Calculated properties

[DFT-r2SCAN] Th2CeB6C3 [R-3m]: maximum on-site magnetic moment = 0.71 μ_B, J_s = 0.00 T, magnitude of the spin polarization at the Fermi level = 0.00 %, energetic preference for ferromagnetism over the lowest-lying alternative ordering = -10 meV per magnetic atom
[DFT-r2SCAN] CdGeO3 [C2/c]: total magnetic moment per atom = 0.00 μB/atom
[DFT-r2SCAN] BiKTe2 [R-3m]: K_0 = 28 GPa
[r2SCAN+U] Sr8O7(O2) [Immm], no spin: formation energy per atom = -2.85 eV atom⁻¹
[DFT-r2SCAN] Mn4FeAl5 [P4/m]: volumetric mass density = 4.98 g/cm3, signed distance to the hull of all other phases (positive above) = 0 meV per atom, E_coh = 3.87 eV atom⁻¹, D(E_F) = 0.45 per eV per atom
[DFT-r2SCAN] Zr2Hf3Si4 (110) [P41212]: work function = 4.34 eV
[DFT-r2SCAN] SnCuLi2 (210) [Fm-3m]: surface formation energy = 0.57 J/m²
[r2SCAN+rVV10] CuKSe4 [P212121]: formation energy per atom = -0.48 eV atom⁻¹
[DFT-r2SCAN] ScHf4N5 [R-3m], dilute Mo solute: Hf-site substitutional solution enthalpy of Mo = 0.64 eV, heat of solution of molybdenum on the hafnium sublattice at the solubility limit = 0.79 eV, volume change per Mo atom substituting for Hf = -2.2 Å3
[DFT-r2SCAN] Mo3Gd2O12 [C2/c], neutral Mo vacancy (V_{Mo}), Mo-rich limit: energy of formation = 11.47 eV
[r2SCAN+rVV10] La16C [P3m1]: total magnetic moment per atom = 0.00 μB/atom
[DFT-r2SCAN] La4IrO7 [C2/m]: K_0 = 126 GPa
[DFT-r2SCAN] TiSn2O6 [P42/mnm]: K_0 = 217 GPa
[DFT-r2SCAN] In2PdCa [Cmcm], neutral Ca vacancy (V_{Ca}), Ca-rich limit: energy of formation = 2.44 eV
[DFT-r2SCAN] Cu2Ni3Tb (30-31) [P6/mmm], spin-restricted: surface formation energy = 1.93 J/m²
[r2SCAN+rVV10] CsCu2VSe4 [Ama2], (010) surface: ionization potential = 4.02 eV